## monoclinic HfO₂ [P2₁/c], La substituting for Hf next to La substituting for Hf (La_Hf–La_Hf), charge -1, spin 1/2, about C1 symmetry, nucleus: Hf with 7 O at 2.06 to 2.20 Å, 2.16 Å from the atom with the most spin
r2SCAN on HSE06 geometries results
remark: this charge is never the stable one; the isotropic part lacks core polarization
isotropic ¹⁷⁷Hf hyperfine coupling a: -19.0 MHz
axial ¹⁷⁷Hf hyperfine coupling b (A∥ = a + 2b): -0.70 MHz